HSE06 predicts that interstitial potassium near the interface of SiO2 on Si3N4 (2.6 Å into the amorphous SiO2 from interface 2, bonded to 7 O at charge +1) (remark: one site in one model; shallow levels aren't counted) has a stable charge state across the a-Si3N4 band gap of 1 e.